formula; system; functional; remark; enthalpy at 298 K relative to the separated reactants [kJ/mol]
entrance-channel complex of the gas-phase RhCl(CO)₂ + H₂S → RhH(SH)Cl(CO)₂ oxidative addition; singlet; PW6B95-D3(BJ)//ωB97X-D3(BJ); not checked against measurements; -106.2